Calculated properties

HSE06 run on LuBiF6 (space group P-6) finished: computed energy band gap = 6.8 eV
PBEsol+DMFT at 600 K with a fixed double counting, paramagnetic run on Fe3CoB2 (space group Fmm2), double counting: fixed, kelvin: 600 finished: gap in the paramagnetic DMFT spectral function = 0.0 eV, DMFT mass enhancement = 2.4, linear specific-heat coefficient γ (DMFT, per f.u.) = 79.3 mJ/(mol K²), DMFT long-time local moment along one axis in the paramagnetic state, maximum over sites = 1.3 μB, maximum instantaneous local moment along a single axis (DMFT) = 2.11 μB
r2SCAN run on ordered Rb0.5Na0.5YTe2 (space group R-3m) finished: net magnetic moment μ = 0.0 μB per atom
r²SCAN+U run on CoAs2O6 (space group P-31m) finished: bulk modulus K = 169 GPa
r2SCAN run on LiEuAlO3 (space group Cc) finished: net magnetic moment μ = 1.2 μB per atom
r2SCAN run on Cs2BiOF3 (space group Pmc2_1) finished: net magnetic moment μ = 0.0 μB per atom
r²SCAN+U run on Ba2TiReO6 (space group P4/mmm) finished: computed Eg^dir = 0.89 eV
r²SCAN+D4 run on ordered Au3Se0.5S1.5 (space group P2) finished: V/N = 24 A^3/atom
r²SCAN+U run on Na3FeOCl4 (space group P2_1/m) finished: site magnetic moment (max.) = 3.81 μB, saturation magnetisation μ_0M_s = 0.00 T, E(lowest non-FM order) − E(FM) = -114 meV per magnetic atom
a learned potential, which relaxed it where DFT didn't run on Li3Lu3Te2O12 (space group P1) finished: V (MLIP-relaxed) = 11.48 A^3/atom, formation energy (MLIP relaxation, no DFT) = -2.582 eV atom⁻¹, E_hull (ML potential only, no DFT relaxation) = 72 meV per atom
r²SCAN+rVV10 run on Na6PdI8 (space group I4/mmm), NSP calculation finished: computed Eg^dir = 1.25 eV
r²SCAN+U run on Cs2CoO3 (space group Cmce) finished: site magnetic moment (max.) = 2.84 μB, saturation magnetisation μ_0M_s = 0.00 T, E(lowest non-FM order) − E(FM) = -243 meV per magnetic atom
r2SCAN run on Cu2ZnO4 (space group Fd-3m), no spin finished: formation enthalpy = -0.8 eV atom⁻¹
r2SCAN run on EuPt2Al2 (space group Fmmm) finished: net magnetic moment μ = 1.4 μB per atom
HSE06 run on ZnNiO2 (space group I4_1/amd) finished: computed Eg^dir = 3.46 eV
r2SCAN run on TlOs3O9 (space group P6mm) finished: V/N = 13 A^3/atom
r2SCAN run on YBCS (space group Immm) finished: net magnetic moment μ = 0.0 μB per atom
r²SCANh run on CsRbAgF6 (space group I-4m2) finished: net magnetic moment μ = 0.0 μB per atom
r2SCAN run on Ba2CuScO4 (space group P4/mmm) finished: density = 5.47 g/cm³, energy above the lowest-energy combination of other phases = -43 meV per atom, E_coh = 5.72 eV atom⁻¹
r²SCAN+U run on Cs4Rb3Ni2F11 (space group I4mm) finished: site magnetic moment (max.) = 1.73 μB, E(lowest non-FM order) − E(FM) = -40 meV per magnetic atom
the learned potential PET-OMATPES, at its own relaxed structure and not DFT's run on MnRhBi (space group P4/nmm) finished: V (MLIP-relaxed) = 19.80 A^3/atom, formation energy (MLIP relaxation, no DFT) = -0.255 eV atom⁻¹, E_hull (ML potential only, no DFT relaxation) = 75 meV per atom
r²SCAN+U run on MnTi2O4 (space group I4_1/a) finished: density = 4.38 g/cm³, energy above the lowest-energy combination of other phases = -6 meV per atom; vs experiment: MnTi2O4 (spinel, Fd-3m): density = 4.37 g/cm³ (pycnometry)
vdW-DF3-opt2 run on Na3Cd2Cl7 (space group R-3m) finished: density = 2.89 g/cm³, energy above the lowest-energy combination of other phases = 84 meV per atom
r²SCAN+D4 run on Si2H6ClF (space group P2_1) finished: net magnetic moment μ = 0.0 μB per atom